DFT results

orthorhombic TaAu2 in Immm, #71 was studied in vdW-DF-cx, where its average DOS within approximately ±0.2 eV of the Fermi level equals 0.434 states/eV per atom and its mean magnitude of the group velocity on the Fermi surface equals 4.577 10⁵ m/s.
Within PBEsol, tetragonal HfNbAg in I4mm, #107 is found to have an average DOS within approximately ±0.2 eV of the Fermi level of 0.692 states/eV per atom, a mean magnitude of the group velocity on the Fermi surface of 3.973 10⁵ m/s, a Voigt–Reuss–Hill shear modulus of 29.06 GPa, a polycrystalline Young's modulus (Hill) of 81.41 GPa, an elastic stiffness constant C11 of 214.3 GPa and an elastic stiffness constant C12 of 76.95 GPa.